compound; symmetry; case; functional; remark; result; lab value
Pm-3m ScPd3(111) on Pmc21 AlGaN2(100) [wurtzite (11-20)]; -; -; r2SCAN+rVV10; -; "shortest distance across 2.13 Å; interface dipole -0.149 eV"; -
4H-SiC covered by a-Al0.6Zr0.4O1.7; -; -; r2SCAN; a learned potential made the glass; "insulator density 4.01 g/cm³; insulator's optical permittivity 3.43"; -
tetragonal ZnF2(100)/tetragonal AgInTe2(110) heterostructure; -; -; r2SCAN+rVV10 with HSE06 band edges; -; "valence offset (film less substrate) -4.35 eV; conduction offset (film less substrate) 1.00 eV"; -
ZrO2(001) (baddeleyite type) with an Ir(111) overlayer; -; -; r2SCAN+rVV10; this method failed a lab check: a work of adhesion's change between two substrates; "work of separation 1.45 J/m²; work of adhesion (at most twice the metal's surface energy) 1.45 J/m²; contact angle 120 degrees"; -
film of hexagonal BeO(0001)A on hexagonal ZnO(10-10); -; -; r2SCAN+rVV10; -; "work of separation 1.48 J/m²; shortest distance across 1.63 Å; interface dipole -0.587 eV"; -
hexagonal Y2O3; P-3m1; -; r2SCAN; -; formation energy -3.82 eV/atom; Y2O3 (C-type, Ia-3): formation enthalpy -1905 kJ/mol, or -3.949 eV/atom
Mo(110) on LaAlO3(11−20) (rhombohedral perovskite structure); -; -; r2SCAN+rVV10 with HSE06 band edges; -; electron barrier 1.39 eV; -
palmierite-type Ba3Nb2O8; -; -; r2SCAN; -; "shear modulus 27 GPa; Young's modulus 73 GPa"; -
Pm-3m KMgF3(110) on P42/mnm CoF2(100); -; -; r2SCAN+rVV10; -; "work of separation 1.27 J/m²; shortest distance across 1.97 Å; interface dipole -0.512 eV"; -
film of hexagonal Pm(0001) on rhombohedral MgAl2Se4(0001); -; -; r2SCAN+rVV10; this method failed a lab check: work of separation; work of separation 1.18 J/m²; -
junction between KNbO3 and PbSnO3, (001) orientation, at the in-plane lattice constant of PbSnO3; -; -; a dielectric-dependent hybrid+SOC; -; "hole barrier from the first layer into the second -0.321 eV; computed first layer's gap 2.75 eV; computed second layer's gap 3.00 eV"; -
film of hexagonal Cr2AlC(0001) on cubic ZnS(111)A; -; -; r2SCAN+rVV10; this method failed a lab check: work of separation; work of separation 1.91 J/m²; -
junction between InAs0.9375Sb0.0625 and AlAs0.5Sb0.5, (001) orientation, at the in-plane lattice constant of InAs; -; -; HSE06+SOC; -; "electron barrier from the first layer into the second 1.07 eV; hole barrier from the first layer into the second 0.0754 eV; computed first layer's gap 0.212 eV; computed second layer's gap 1.35 eV"; -
film of cubic Pd(111) on cubic BeSe(111)A; -; -; r2SCAN+rVV10; this method failed a lab check: work of separation; work of separation 1.53 J/m²; -
Fm-3m Au(100) on I4/mmm SnF4(001); -; -; r2SCAN+rVV10; -; "shortest distance across 3.10 Å; interface dipole -1.84 eV"; -
Fm-3m TiC(100) on Pm-3m BaSnO3(100); -; -; r2SCAN+rVV10 with HSE06 band edges; this method failed a lab check: a barrier's change between two metals on one substrate; "electron barrier -0.395 eV; hole barrier 2.98 eV"; -
I4/m Ti5Te4(110) on Imma Zn2SnO4(010) [spinel (110)]; -; -; r2SCAN+rVV10; -; "shortest distance across 1.70 Å; interface dipole -0.445 eV"; -
film of hexagonal Ni3N(0001) on tetragonal La2O2Te(103); -; -; r2SCAN+rVV10; this method failed a lab check: work of separation; work of separation 1.72 J/m²; -
BiOI/MoO3 bilayer; -; -; r2SCAN+rVV10 with HSE06 band edges; unreliable, as it has next to no gap; electron barrier from the lower sheet into the upper 1.26 eV; -
junction between InAs and In0.0625Al0.5Ga0.4375As0.125Sb0.875, (001) orientation, at the in-plane lattice constant of InP; -; -; HSE06+SOC; -; "electron barrier from the first layer into the second 1.11 eV; hole barrier from the first layer into the second -0.433 eV; computed first layer's gap 0.319 eV; computed second layer's gap 0.995 eV"; -
In0.5Al0.5As/GaAs0.5Sb0.5 on InP(001); -; -; HSE06+SOC; -; "electron barrier from the first layer into the second -0.0216 eV; hole barrier from the first layer into the second -0.667 eV; computed first layer's gap 1.43 eV; computed second layer's gap 0.741 eV"; -
cubic Sc6In2N; Fm-3m; (3 3 1) slab; r2SCAN; -; work function 3.57 eV; -
Ti2Si; P6222; -; r2SCAN; -; "shear modulus 107 GPa; Young's modulus 258 GPa"; -
tetragonal Ba2HfS4(001)/cubic LiI(100) heterostructure; -; -; r2SCAN+rVV10 with HSE06 band edges; -; "valence offset (film less substrate) 0.722 eV; conduction offset (film less substrate) -2.62 eV"; -
P63/mmc Ti(10-10) on I41/amd LuPO4(110); -; -; r2SCAN+rVV10 with HSE06 band edges; this method failed a lab check: a barrier's change between two metals on one substrate; "electron barrier 2.53 eV; hole barrier 5.76 eV"; -
junction between In0.5625Al0.125Ga0.3125As and In0.5Al0.5As0.75P0.25, (001) orientation, at the in-plane lattice constant of InP; -; -; HSE06+SOC; -; "electron barrier from the first layer into the second 0.542 eV; hole barrier from the first layer into the second 0.276 eV; computed first layer's gap 0.771 eV; computed second layer's gap 1.59 eV"; -
rhombohedral V2Be3Si; R-3m; -; r2SCAN; -; "shear modulus 183 GPa; Young's modulus 414 GPa"; -
orthorhombic TaCrBe; Imma; -; PBEsol; -; net magnetic moment 0.00 μB/atom; -
PtSeS/WS2 bilayer; -; -; r2SCAN+rVV10 with HSE06 band edges; this method failed a lab check: barrier for holes; hole barrier from the lower sheet into the upper 0.838 eV; -
TaWC2; P-6m2; -; r2SCAN; the magnetic order is undecided; "largest atomic moment 0.12 μB; magnetisation 0.11 T; size of the spin polarisation at Fermi level 12 %"; -
cubic LiF(100)/rhombohedral CuAlO2(01-12) heterostructure; -; -; r2SCAN+rVV10 with HSE06 band edges; -; "valence offset (film less substrate) -5.53 eV; conduction offset (film less substrate) 2.82 eV"; -
film of monoclinic Ta2O5(100) on rhombohedral CaSnO3(0001); -; -; r2SCAN+rVV10; -; "work of separation 0.795 J/m²; shortest distance across 2.25 Å; interface dipole 2.83 eV"; -